Calculated properties

Task: estimate the r2SCAN+rVV10 result for one H2O molecule in amorphous carbon hydrogenated to 36 at.% H (model composition C<sub>96</sub>H<sub>54</sub>) (at one cell's bottleneck, in a ring of 21 C atoms, centred 1.31 Å from the nearest atom of the undisturbed glass, closest contact H to C 1.73 Å, at the transition state) (remark: the glass is a bond-switching model; for the intact gas, which may also react with the glass).
Answer: 7th highest harmonic normal-mode frequency of the gas species with the glass network fixed 240 1/cm and 8th highest harmonic normal-mode frequency of the gas species with the glass network fixed 170 1/cm